With SevenNet-0 (machine-learned potential), we obtain for trigonal Ba2CdH6 in P-3m1 an arithmetic mean of the Voigt and Reuss shear moduli of 16.80 GPa, a Young's modulus (Voigt–Reuss–Hill average) of 44.02 GPa, an elastic constant C11 of 66.91 GPa, an elastic constant C12 of 33.04 GPa, an elastic constant C13 of 22.41 GPa and an elastic constant C33 of 60.71 GPa.
With SCAN+rVV10, we obtain for hexagonal B3Ir2 in P63/mmc a theoretical electronic band gap of 0.00 eV.